## HfTi4V2N7 (R3m), -2.25% biaxial strain in the (0001) plane
GGA-PBEsol results
electronic density of states near the Fermi level (within about 0.4 eV): 0.472 states/eV per atom
strain energy Es: 16.26 meV per atom
mean biaxial stress (tension positive): -12.76 GPa

## Ni8GeSi7 (Cm)
RPBE results
electronic density of states near the Fermi level (within about 0.4 eV): 0.297 states/eV per atom

## Nb2CN (Imma)
GGA-PBEsol results
electronic density of states near the Fermi level (within about 0.4 eV): 0.372 states/eV per atom

## Zn6SeTe5 (Cmmm)
GGA-PBEsol results
electronic density of states near the Fermi level (within about 0.4 eV): 0.447 states/eV per atom

## Hf5Nb3C8 (P4/mmm)
GGA-PBEsol results
electronic density of states near the Fermi level (within about 0.4 eV): 0.247 states/eV per atom

## TiTaNb4N6 (P3m1), +6.75% shear strain between [0001] and [1-100]
rev-vdW-DF2 results
electronic density of states near the Fermi level (within about 0.4 eV): 0.282 states/eV per atom

## VTaO2Se2 (Cmmm)
r2SCAN meta-GGA results
remark: doubtful: the average over energy may be far from the value at the Fermi level itself, and can even change the other way
electronic density of states near the Fermi level (within about 0.4 eV): 0.422 states/eV per atom

## MnPdOSe (Pm), keeping the CrPdOSe lattice
r2SCAN meta-GGA results
electronic density of states near the Fermi level (within about 0.4 eV): 0.462 states/eV per atom
maximum local spin moment: 3.497 μ_B

## W3SnS3Se5 (P3m1)
GFN1-xTB (tight binding) results
remark: doubtful: it relaxed to a cell whose proportions differ from the given one's by over 8%
electronic density of states near the Fermi level (within about 0.4 eV): 0.099 states/eV per atom

## Fe3PdPt3Ni5 (Pmmm)
revPBE results
electronic density of states near the Fermi level (within about 0.4 eV): 0.932 states/eV per atom
spin polarization near EF: -51.54 %
maximum local spin moment: 3.077 μ_B

## InCuO (P2/c), +4.5% uniaxial strain along [100], other dimensions held
GGA-PBEsol results
electronic density of states near the Fermi level (within about 0.4 eV): 0.252 states/eV per atom
strain energy Es: 4.800 meV per atom

## MgTi2O4 (Fd-3m), -2.4% biaxial strain in the (001) plane, other dimensions held
r2SCAN meta-GGA results
electronic density of states near the Fermi level (within about 0.4 eV): 0.541 states/eV per atom
strain energy Es: 17.34 meV per atom
mean biaxial stress (tension positive): -10.71 GPa

## FeNiO2 (C2/m)
DFT-LDA results
remark: doubtful: the average over energy may be far from the value at the Fermi level itself, and can even change the other way
electronic density of states near the Fermi level (within about 0.4 eV): 0.802 states/eV per atom

## Mo2C (molybdenum hemicarbide) (Pbcn), +3% (001) biaxial strain
GGA-PBEsol results
electronic density of states near the Fermi level (within about 0.4 eV): 0.607 states/eV per atom
strain energy Es: 34.25 meV per atom
mean biaxial stress (tension positive): 14.75 GPa

## Fe2W (P63/mmc), +3.6% shear strain between [0001] and [1-100]
GGA-PBEsol results
remark: doubtful
electronic density of states near the Fermi level (within about 0.4 eV): 1.167 states/eV per atom
spin polarization near EF: 6.44 %
maximum local spin moment: 1.031 μ_B
strain energy Es: 6.299 meV per atom
shear component of the stress tensor: 4.708 GPa

## HfNb3S8 (P-3m1)
PBE+D3(BJ) results
electronic density of states near the Fermi level (within about 0.4 eV): 0.458 states/eV per atom